When the vacancy–sulfur complex (VO–SO) in monoclinic HfO₂ (charge -1, spin 1/2, on the O site with 3 Hf at a mean 2.08 Å and the O site with 3 Hf at a mean 2.08 Å, about C1 symmetry, nucleus: Hf with 6 O at 2.03 to 2.30 Å and 1 S at 3.32 Å, 3.87 Å from the atom with the most spin) is calculated with r2SCAN on HSE06 geometries (remark: hardly checked against measurements for such a metal; this charge is never the stable one; the orbital term is left out, and may be large; the isotropic part lacks core polarization), the Hf-177 isotropic HFCC is -26.7 MHz and the ¹⁷⁷Hf dipolar HFC A_dip (A∥ = A_iso + 2A_dip) is -1.01 MHz.